First-principles data

Calculations on Ag3AsLi3P (P3m1) (at 10 GPa) with RPBE yield a DOS within ~0.2 eV of EF of 0.049 states/eV per atom.
With MACE-MPA-0 (machine-learned potential), we obtain for O4TiW (Pmn21) (at 2 GPa) (remark: doubtful: it relaxed to a cell whose proportions differ from the given one's by over 8%) a cell volume per atom of 11 Å³/atom.
Calculations on AlGaInO6Sc (R3) (+1.5% uniaxial strain along [0001], other dimensions held) with GGA-PBEsol yield a computed band-gap energy of 3.0 eV.
Calculations on cadmium zirconate (R3c) (+3% uniaxial strain along [1-100]) with HSE06@PBE yield a computed band-gap energy of 4.0 eV.